Computed values

- Li3Tl (Fm-3m), (111)-plane biaxial strain: +1%: r2SCAN lowest Γ-point phonon frequency excluding acoustic modes (imaginary reported as negative) 175.6 cm^-1